First-principles data

crystalline TiN gate on Al2O3 by r2SCAN with HSE06 band edges (remark: a learned potential made the glass; doubtful) → p-SBH 4.918 eV
largely disordered BeSr gate on Al2O3, with 7 interfacial O atoms per nm² by r2SCAN with HSE06 band edges (remark: a learned potential made the glass; doubtful) → p-SBH 5.406 eV
amorphous Be0.7Mg0.3O1 on GaN by r2SCAN with hybrid band edges (remark: a learned potential made the glass) → valence band offset (barrier for holes from GaN into Be0.7Mg0.3O1) 1.698 eV
crystalline Mo3HfN4 gate on Al2O3, with 7 interfacial O atoms per nm² by r2SCAN with HSE06 band edges (remark: a learned potential made the glass; doubtful) → p-SBH 4.013 eV
largely disordered Ta3Ba gate on ZrO2, with 7 interfacial O atoms per nm² by r2SCAN with HSE06 band edges (remark: a learned potential made the glass; doubtful) → p-SBH 4.345 eV
Lu3Zn on amorphous HfO2 by r2SCAN with HSE06 band edges (remark: a learned potential made the glass; doubtful) → p-SBH 4.587 eV
crystalline NbTaC2 gate on HfO2, with 4.5 interfacial O atoms per nm² by r2SCAN with HSE06 band edges (remark: a learned potential made the glass; doubtful) → p-SBH 3.934 eV
Pb3Y gate on SiO2 by r2SCAN with HSE06 band edges (remark: a learned potential made the glass; doubtful) → p-SBH 5.095 eV